## the reaction Hf(CH3)2Cp2(g) + 3 H2(g) + 2 SiH4(g) → HfSi2(s) + 9/2 C2H4(g) + 3 CH4(g)
r2SCAN+rVV10//rev-vdW-DF2 results
remark: this method missed its lab check, putting depositions too far uphill
electronic contribution to the reaction energy: -2.56 eV
thermodynamic driving force as ΔG of reaction at 200 °C, each gas at 1 bar: -3.10 eV
thermodynamic driving force as ΔG of reaction at 300 °C, each gas at 1 bar: -3.39 eV
thermodynamic driving force as ΔG of reaction at 400 °C, each gas at 1 bar: -3.66 eV

## amorphous Si3N4 with 4.3 F and 4.3 NH per nm², etch step H(g) → H (on the site's neighbour N), with none of the surface's bonds parted (the first reaction of H• near the Si-N back bond (to *NH) of (*N)2(*NH)SiF), near the site: one N that starts bonded to H at 1.01, Si at 1.69 and Si at 1.71 Å, 1.16 nm² cell
rev-vdW-DF2//r2SCAN+rVV10 results
remark: r2SCAN+rVV10 missed its lab check on barriers; another bond may react more easily; its edge-sharing tetrahedra may be unusually reactive; one patch of a glass that a learned potential made; one site of one small amorphous model; semilocal DFT tends to lower or remove radicals' barriers; the surface is metastable, as it has a lower form
activation energy from the adsorbed state: 0.54 eV
saddle-point energy relative to the separated-reactant asymptote: 0.43 eV
back-reaction barrier: 1.26 eV
overall Ea (max. rise from any state to a later state): 0.54 eV

## breaking of the germanium-germanium bond in Ge(OH)F₂-GeH₃ (a molecular model of germanium) by the HF₂⁻ ion in water, extra explicit waters: 3, etchant: 1 M, mechanism: associative
PBE0-D3(BJ)/SMD//B3LYP-D4 results
remark: this method missed its lab check
Gibbs free energy of the reactant complex relative to the separated reactants at 25 °C: 21.1 kJ mol⁻¹
Gibbs free energy of the first intermediate (adduct) relative to the separated reactants at 25 °C: 8.0 kJ mol⁻¹
Gibbs energy at 25 °C of the 2nd TS (Ge–F bond formation, 3 hydrogen transfers) minus that of the separated reactants: 51.5 kJ mol⁻¹
Gibbs free energy of the second intermediate (adduct) relative to the separated reactants at 25 °C: 19.6 kJ mol⁻¹
Gibbs energy of the third transition state relative to the separated reactants (Ge-Ge breaks and H transfer, 25 °C): 140.1 kJ/mol
Gibbs free energy change ΔG from the free reactants to the 3rd intermediate (bond broken, central atom bearing a new group) at 25 °C: 118.0 kJ mol⁻¹

## the aqueous cleavage of the Si-Sb bond of Si(OH)3-SbH2 (a cluster model of antimony-doped silicon) by water, 3 further explicit waters, in pure water, associative path
r2SCAN-D4/SMD//B3LYP-D4 results
remark: this method missed its lab check
Gibbs free energy of the reactant complex relative to the separated reactants at 25 °C: 5.7 kJ mol⁻¹
free energy of the Si–O bond-forming transition state TS1 relative to the isolated reactants at 25 °C: 57.0 kJ mol⁻¹
Gibbs free energy of the first intermediate (adduct) relative to the separated reactants at 25 °C: 54.7 kJ mol⁻¹
ΔG(TS2, Si–Sb cleavage + H transfer) vs. separated reactants at 25 °C: 55.7 kJ mol⁻¹
Gibbs energy of the 2nd intermediate with respect to the infinitely separated reactants at 25 °C (bond ruptured, new group attached to the centre): 23.4 kJ mol⁻¹
Gibbs free energy change at 25 °C from the isolated reactants to the third transition state (transfer of hydrogen): 15.7 kJ mol⁻¹

## a parallel bilayer of MoS2 sliding from AbA BcB to AbA CaC stacking, under a vertical pressure of 0.5 GPa, sites lettered from the bottom, anions in capitals
rev-vdW-DF2 results
remark: not checked against measurements; this method probably binds layers somewhat too strongly
interlayer slip barrier: 19.35 meV per unit cell
barrier height per unit area along the sliding path: 2.233 meV Å⁻²

## α-quartz SiO₂ [P3₂21, trigonal], magnesium–tin complex (Mg_Si–Sn_Si), charge -1, spin 1/2, about C1 symmetry, nucleus: Sn with 4 O at 1.90 to 1.93 Å, part of the defect, 1.93 Å from the atom with the most spin
PBEsol on HSE06 geometries results
remark: HSE06, which gave the structure, may spread the hole too far; the isotropic part lacks core polarization
Fermi contact term of the ¹¹⁹Sn hyperfine interaction: 411 MHz
A_dip(¹¹⁹Sn) (A∥ = A_iso + 2A_dip): -10.7 MHz

## scission of the Si-N bond of Si(NH₂)F₂-N(SiH₃)₂ (a Si3N4 model cluster) by H₂PO₄⁻ in aqueous solution, extra explicit waters: 3, etchant: 1 M, mechanism: associative
ωB97M-V/SMD//B3LYP-D4 results
remark: this method missed its lab check; no saddle was found, so a constrained structure stands in for it
electronic energy change from the separated reactants to the first transition state (forming the Si-O bond): -30.3 kJ mol⁻¹

## non-crystalline In–Ga–Zn oxide with [In]:[Ga]:[Zn] = 1:1:4, O atom (neighbours Ga at 1.89 Å (which has 4 O), Zn at 1.97 Å (4 O), Zn at 2.06 Å (4 O), Zn at 2.08 Å (3 O); 2.61 Å from the defect) at an O vacancy holding one H (charge -1; as H on metal; the missing O was bonded to 2 Ga and 2 Zn; nearest metals Zn at 1.3 Å, Ga at 1.9 Å, Ga at 2.4 Å, Zn at 2.5 Å and Zn at 2.9 Å)
r²SCAN results
remark: not checked against measurements; a learned potential made the glass; metals trap two of the electrons, and in HSE06 such forms are almost never as stable as charge +1; without the cell's charged background, about 0.2 eV higher per unit of positive charge; with the core hole its sign may differ
initial-state O 1s core-level binding energy shift relative to the O average in the defect-free film: 0.74 eV
O 1s binding energy shift in the initial-state approximation, relative to the same atom without the defect: 0.76 eV

## a free-standing (100) film of 6 cation layers cut from polar orthorhombic (Pca21) ZrO2, polar axis c, 1×2 cell, bare, doped with 2 Sc for Zr and 1 O vacancy per 51 Å² cell, dopants in the second cation layer
r2SCAN+rVV10 results
remark: not checked against measurements; includes a move of the O vacancy to the surface
E_sol(Sc), bixbyite Sc₂O₃ consumed, monoclinic ZrO₂ released: 0.448 eV per Sc
ΔE_vac(doped) − ΔE_vac(undoped) with ΔE_vac taken as dopant-side face minus far face: 0.09 eV

## hydroxylated α-Al₂O₃(0001) surface (15.3 bridging OH nm⁻²), reaction O-Al(OiPr)2* + H2O → O-Al(OH)(OiPr)* + iPrOH (co-reactant's ligand exchange; following O-H* + Al(OiPr)3 → O-Al(OiPr)2* + iPrOH; the grafted Al is bonded to one O and two OH of the surface), 1.37 nm² surface cell
r2SCAN+rVV10 results
bond distance of the new Al-O bond in the product state: 1.79 Å

## gaseous Fe(cod), name: (1,5-cyclooctadiene)iron
ωB97X-D3(BJ) results
Fe Hirshfeld charge: 0.24 e
summed Hirshfeld atomic charges of the 1,5-cyclooctadiene ligand: -0.24 e
unpaired spin population on iron from Hirshfeld analysis: 2.55
Hirshfeld spin population on the 1,5-cyclooctadiene ligand: -0.55

## product complex of the gas-phase protolysis Ir(acac)(CO)2 + PH3 → Ir(PH2)(CO)2 + Hacac, singlet; Hacac: acetylacetone (enol), acac: acetylacetonate
r2SCAN-D4//ωB97X-D3(BJ) results
remark: not checked against measurements
ΔH_298 with respect to the isolated reactants: 20.0 kJ mol⁻¹

## wurtzite-structured Al₀.₆₇Sc₀.₃₃N(0001) thin film with ruthenium (0001) top and bottom electrodes shorted together, 8 cation planes thick, ordered alloy with zigzag chains of the rarer cation, hcp Ru strained to fit the film, abrupt single-domain model, polarized from bottom to top, with one N moved from the film's outermost layer into the electrode at the top interface, one per 83 Å², neutral cell, planes counted from the interface that the polarization points away from
r2SCAN+rVV10 results
remark: not checked against measurements
ΔE_band relative to EF at cation plane no. 1 (defective − defect-free): -0.02 eV
ΔE_band relative to EF at cation plane no. 2 (defective − defect-free): -0.06 eV
ΔE_band relative to EF at cation plane no. 3 (defective − defect-free): -0.11 eV
ΔE_band relative to EF at cation plane no. 4 (defective − defect-free): -0.17 eV
ΔE_band relative to EF at cation plane no. 5 (defective − defect-free): -0.25 eV
ΔE_band relative to EF at cation plane no. 6 (defective − defect-free): -0.28 eV

## Co interstitial in a-ZrSiO₄, charge state -1, EF at midgap, averaged over the lowest-energy site of each cell
r2SCAN+rVV10 on r2SCAN geometries results
remark: not checked against measurements; a learned potential made the glass
solution energy relative to bulk Co: 3.79 eV
solution energy referenced to the isolated Co atom: -1.10 eV

## the reaction Rh(C2H4)2(acac)* → Rh(C2H4)2* + acac* on Rh(211) precovered with 7.9 NH per nm², 1.78 nm² cell, acac: acetylacetonate
RPBE//rev-vdW-DF2 results
transition-state level on the energy profile, with the gas-phase reactant as zero: 2.51 eV

## InGaZnO₄ (amorphous), O atom (bonded to 2 In, 1 Ga and 1 Zn; 2.52 Å from the defect) at an O vacancy holding one H (charge -1; as H on metal; the missing O was bonded to 1 In, 2 Ga and 1 Zn; nearest metals Zn at 1.9 Å, Ga at 1.9 Å, In at 2.5 Å, Ga at 2.9 Å and Ga at 3.1 Å)
HSE06 on r2SCAN geometries results
remark: such values missed their lab check; a learned potential made the glass; it may ionize in a larger cell; metals trap two of the electrons, and in HSE06 such forms are almost never as stable as charge +1; includes a lasting rearrangement of the glass
C_Q (e²qQ/h) of ¹⁷O: 5.42 MHz

## substitutional Ga at the Ni site 3.3 Å below the Ni/Si-terminated NiSi(010) surface, axis convention b < a < c
BEEF-vdW on rescaled rev-vdW-DF2 geometries results
remark: the same calculation in rev-vdW-DF2 missed its lab check on pure metals
E_sub (Ga from GaH₃(g) − 3/2 H₂(g), Ni to FM bulk Ni): 0.97 eV
E_segr from a like site at 5.0 Å depth to this site (negative if exothermic): -0.08 eV

## clean Ni(111), ordered monolayer of the phosphonic acid C11H25O4P (R-PO(OH)2 → RPO3H* + ½ H2, R = 11-hydroxyundecyl), packing density 3.85 molecules/nm², 1 per supercell
optB88-vdW on rev-vdW-DF2 geometries results
remark: not checked against measurements
reaction energy per molecule relative to the uncoated surface and gas-phase molecules (negative = favorable): -2.82 eV

## IrAl₃ [P6₃/mmc, hexagonal], Na₃As structure, under uniaxial tensile stress along [21̄1̄0]
r²SCAN results
remark: past the first instability in r2SCAN
length of the most stretched Ir–Al bond at 5% tensile strain: 2.895 Å
length of the most stretched Ir–Al bond at 7.5% tensile strain: 2.943 Å
length of the most stretched Ir–Al bond at 10% tensile strain: 2.991 Å
length of the most stretched Ir–Al bond at 12.5% tensile strain: 3.039 Å
length of the most stretched Ir–Al bond at 15% tensile strain: 3.087 Å
length of the most stretched Ir–Al bond at 17.5% tensile strain: 3.133 Å

## HfO₂ with the monoclinic P21/c structure and dual cation substitution by La (6.25%) and Nb (6.25%), in-plane cell vectors of the polar phase's (001) plane scaled by -2% biaxial strain, own orientation of lowest energy, one special quasi-random Hf₂₈La₂Nb₂O₆₄ cell
LDA results
remark: not checked against measurements
energy referenced to the polar Pca21 film: -14.5 meV per formula unit

## gaseous SiCl(NH3), name: amminechlorosilicon
binary-encounter-Bethe (BEB) theory on Hartree-Fock orbitals with an ωB97M-V threshold results
remark: this method missed its lab check
total electron-impact ionization cross section at the peak: 10.8 Å²

## interstitial H at the (011) twin boundary in monoclinic HfO2, most stable site, charge +1, one solute atom per 1.13 nm²
r²SCAN results
remark: no finite-size charge correction; the two grains differ in potential
nearest O neighbour distance from the H solute: 0.97 Å
q_Bader of the H solute: 0.59 e
V_Voronoi of the H solute: 8.1 Å³

## GaSb-I, scandium substituting for gallium (Sc_Ga), defect charge of 0
r²SCAN results
mean Bader charge per atom for 4 Sb atoms lying 2.8 Å from the defect center: -0.65 e
mean Bader charge per atom for 11 Ga atoms lying 4.4 Å from the defect center: 0.32 e
Bader effective charge of an individual Sb atom at a distance of 5.1 Å from the defect center: -0.31 e

## polar orthorhombic (Pca21) HfO₂ with Li on 6.25% of the cation sites and compensating vacancies on 4.69% of the O sites, mechanically free, single Hf₃₀Li₂O₆₁ SQS, monodomain, long axis as 1, polarization as 3, sign of P taken from the fluorite reference
HSE06 results
remark: not checked against measurements
d33,f piezo coefficient of a clamped thin film (c-axis direction): -1.06 pm/V

## amorphous In-Zn mixed oxide with a molar In-to-Zn ratio of 1:2, O atom (bonded to 2 In and 2 Zn at 2.00 to 2.22 Å) (the lower in coupling of 2 such), defect-free, melt-quenched sample 7
r²SCAN results
remark: such values missed their lab check; a learned potential made the glass
C_Q (e²qQ/h) of ¹⁷O: -2.78 MHz
EFG tensor asymmetry: 0.69

## hydroxylated ZnO (wurtzite) (0001), 5.6 bridging OH/nm^2, reaction O-Ga(NMe2)2* + H2O → O-Ga(NMe2)(OH)* + HNMe2 (co-reactant's ligand exchange; following O-H* + Ga(NMe2)3 → O-Ga(NMe2)2* + HNMe2; the grafted Ga is bonded to one O and one OH of the surface), 1.08 nm² surface cell
HSE06-D3(BJ)//r2SCAN+rVV10 results
remark: not checked against measurements; the polar slab has an unscreened field
binding energy before reaction (negative if bound): -1.29 eV
overall reaction energy, from separated reactants to separated products: -0.37 eV
product-complex energy relative to the separated reactants (products adsorbed, not yet desorbed): -0.56 eV
energy needed to release the adsorbed product into the gas phase: 0.19 eV

## non-crystalline In–Ga–Zn oxide with [In]:[Ga]:[Zn] = 1:2:1, In atom (bonded to 6 O; 3.66 Å from the defect) at interstitial H (charge -1; as a hydroxyl; nearest metals Zn at 2.2 Å, Ga at 2.2 Å, In at 2.7 Å, Zn at 2.8 Å and Ga at 3.1 Å)
r²SCAN results
remark: not checked against measurements; a learned potential made the glass; metals trap two of the electrons, and in HSE06 such forms are almost never as stable as charge +1; without the cell's charged background, about 0.2 eV higher per unit of positive charge; with the core hole its sign may differ
initial-state In 1s core-level binding energy shift relative to the In average in the defect-free film: 0.04 eV
In 1s binding energy shift in the initial-state approximation, relative to the same atom without the defect: 0.16 eV

## Ga₂O₃ (amorphous), O atom (bonded to 3 Ga; 2.82 Å from the defect) at an O vacancy holding one H (charge +1; as H on metal; the missing O was bonded to 3 Ga; nearest metals Ga at 1.9 Å, Ga at 2.2 Å, Ga at 2.2 Å, Ga at 3.2 Å and Ga at 3.4 Å)
r²SCAN results
remark: such values missed their lab check; a learned potential made the glass
C_Q (e²qQ/h) of ¹⁷O: 5.63 MHz
EFG tensor asymmetry: 0.40

## the reaction CCCH2CH2CHO* + O* → CCCH2CH2CO* + OH* on Ir(100)
harmonic transition-state theory on RPBE//rev-vdW-DF2 results
log10 of the forward rate coefficient in s⁻¹ per surface site at 200 °C, for unit coverages of the reactants: 9.3
log10 of the forward rate coefficient in s⁻¹ per surface site at 300 °C, for unit coverages of the reactants: 10.0
log10 of the forward rate coefficient in s⁻¹ per surface site at 400 °C, for unit coverages of the reactants: 10.4
log10(k_rev/s⁻¹) at 300 °C, per site at unit coverages: 3.2

## reaction Ti(CH3)2Cp2* → Ti(CH2)(CH3)Cp2* + H* on Si-terminated C54-TiSi2(111) precovered with 8.8 Cl per nm², surface cell area 1.82 nm²
r2SCAN+rVV10//rev-vdW-DF2 results
remark: the same calculation in rev-vdW-DF2 missed its lab check on clean surfaces' barriers; the barrier may be far too high, as the path may not begin at the reactant's lowest pose; the surface itself rearranges; counts from the reactant's rearranged layer; the top may be too high, as its layer is in a higher form than the reactant's; may include a further rebuilding of the surface; only an estimate, as no saddle converged
transition-state level on the energy profile, with the gas-phase reactant as zero: 2.36 eV

## otherwise clean InP(110), reaction Ga(C2H5)2* → GaC2H5* + H* + C2H4(g) (β-hydride elimination; the group's β H atom goes to a surface In atom that is bonded to its site) at two bonded surface atoms (In-H and P-Ga(C2H5)2), 1.47 nm² cell
rev-vdW-DF2//r2SCAN+rVV10 results
remark: not checked against measurements
Ea from the start of the path: 1.66 eV
barrier for the back reaction of the adsorbed products: 0.11 eV
energetic span of the reaction path, desorption included (largest rise from any state to a later one): 1.79 eV

## reaction Al(N(CH3)2)3* → Al(N(CH3)2)2* + N(CH3)2* on Al-terminated RuAl(100) precovered with 1.9 acac per nm², 1.61 nm² cell, acac: acetylacetonate
harmonic transition-state theory on rev-vdW-DF2 results
remark: this method missed its lab check on clean surfaces' barriers; the barrier may be far too high, as the path may not begin at the reactant's lowest pose; the layer rearranges into a higher form than its reference, and a lower one may exist; may be too fast, as any rise to the separated fragments isn't counted
log10 k_fwd (s⁻¹) at 200 °C: 2.6
log10 k_fwd (s⁻¹) at 300 °C: 4.6
log10 k_fwd (s⁻¹) at 400 °C: 6.0
log10 γ (reaction probability per gas-phase collision with the surface, no blocking by the layer, 300 °C): 0.0